Simulation summary

Ca2La3Ge3 (P6_3/mcm) was studied in r²SCAN+rVV10, where its density equals 5.12 g/cm³, its energy above competing phases equals 4 meV/atom, its cohesive energy equals 4.51 eV/atom and its states at Fermi level equals 0.16 per eV per atom.
K2WSe4 (Pnma) was studied in r²SCAN+rVV10, where its formation energy equals -0.95 eV/atom.
Within HSE06, Hg2SnF6 (C2/m) is found to have a theoretical band gap of 3.53 eV.
Within r²SCAN+rVV10, RbZnP (P4/nmm) is found to have a volume of 23.6 Å³/atom.
CuGaBr2Cl2 (C2) was studied in r²SCAN+D4, where its density equals 3.81 g/cm³ and its energy above competing phases equals 3 meV/atom.
Within r²SCAN, AgCu2TaS4 (P-42m) is found to have a change of the mean refractive index with pressure of 31.06 10⁻³ per GPa, a largest stress-optic coefficient of 35.9 per TPa and a largest acousto-optic figure of merit for longitudinal sound of 41.53 10⁻¹⁵ s³/kg.
SrLa4Ti4O15 (P3c1) was studied in r²SCAN, where its electronic permittivity equals 5.28, its lowest optical vibration at Γ equals 43 cm⁻¹, its highest vibration at Γ, with the longitudinal shift equals 789 cm⁻¹ and its mean frequency of the polar vibrations equals 117 cm⁻¹.
Rb2Ba2Pt (R-3m) was studied in r²SCAN+rVV10, for the best-conducting or the mean polarisation, where its energy of the lowest plasmon for the best-conducting or the mean polarisation equals 2.77 eV.
TlNbCl6 (C2/c) was studied in r²SCAN+rVV10, where its density equals 4.12 g/cm³, its energy above competing phases equals -45 meV/atom and its cohesive energy equals 3.66 eV/atom.
Within r²SCAN, BaIr2BP (I4mm) is found to have a logarithmic mean energy of the phonons that couple in r2SCAN of 19.2 meV and a product of λ and the phonons' mean square energy in r2SCAN of 221 meV².
NaLiSO4 (P1) was studied in r²SCAN, where its formation energy equals -1.95 eV/atom.
Within r²SCAN, CaAl2P2 (R-3m) is found to have a formation energy of -0.89 eV/atom.
CsAuIBr2 (I4/mmm) was studied in r²SCAN+rVV10, where its theoretical band gap equals 0.59 eV.
NaIn2AlF6 (Fm-3m) was studied in HSE06, where its electronic permittivity equals 3.01, its lowest optical vibration at Γ equals 38 cm⁻¹ and its highest vibration at Γ, with the longitudinal shift equals 593 cm⁻¹.
Within r²SCAN, SrPdH3 (Pm-3m) is found to have a volume of 11.2 Å³/atom.
AcTe2 (P4/nmm) (wavelength: 633, thickness: 10) was studied in r²SCAN, from the optical spectrum, where its plasma energy of the free electrons equals 4.82 eV.